crystal	system	method	remark	core-level Al 2p binding-energy shift (relative to the perfect crystal) [eV]
sapphire (Al₂O₃)	Alᵢ defect, charge +1, atom: Al with 6 O at 1.94 to 2.16 Å and 2 Al at 2.18 to 2.40 Å, part of the defect	PBEsol ΔSCF on r2SCAN geometries	such values missed their lab check, which had only other elements	-1.20
w-AlN	Cᵢ defect, charge +4, atom: Al with 4 N at 1.79 to 1.96 Å and 1 C at 2.20 Å, 2.2 Å from the defect	HSE06 ΔSCF on r2SCAN geometries	such values missed their lab check, which had only other elements	2.69